Calculated properties

formula	system	functional	remark	reaction threshold energy from thermochemistry at 0 K [eV]
the gas-phase dissociative electron attachment e⁻ + AsHF2 → AsF2 + H⁻	-	B2GP-PLYP-D3(BJ)//ωB97X-D3(BJ)	not checked against measurements	2.25
gas-phase dissociative ionization e⁻ + AlH3(NMe3) → AlH2(NMe3) + H⁺ + 2 e⁻	-	ωB97M-V//ωB97X-D3(BJ)	not checked against measurements	17.32
gas-phase reaction e + SiF<sub>2</sub>(OSiH<sub>3</sub>) → SiF(OSiH<sub>3</sub>) + F⁺ + 2e	-	r2SCAN-D4//ωB97X-D3(BJ)	not checked against measurements	22.36
gas-phase electron-impact dissociative ionization HfBr + e⁻ → Br⁺ + Hf + 2e⁻	-	PBE0-D3(BJ)//ωB97X-D3(BJ)	not checked against measurements; includes a large, rough spin-orbit shift; an atom's spin-orbit lowering may be too small	16.09
the gas-phase dissociative electron attachment e⁻ + AsBr → As⁻ + Br	-	PBE0-D3(BJ)//ωB97X-D3(BJ)	not checked against measurements	1.95
electron-induced heterolytic cleavage CF<sub>3</sub>CH<sub>2</sub>CHF<sub>2</sub> → CHF<sub>2</sub>CH<sub>2</sub>CF<sub>2</sub>⁺ + F⁻ in the gas phase	parent molecule: 1,1,1,3,3-pentafluoropropane	CCSD(T)//ωB97X-D3(BJ)	not checked against measurements	10.08
the gas-phase dissociative electron attachment e⁻ + TiCp(OMe) → TiCp + OCH3⁻	-	PBE0-D3(BJ)//ωB97X-D3(BJ)	not checked against measurements; a ground state's spin is unsure	3.46
ion-pair dissociation of gaseous ClF into Cl⁺ and F⁻ by electron impact	-	r2SCAN-D4//ωB97X-D3(BJ)	not checked against measurements	12.33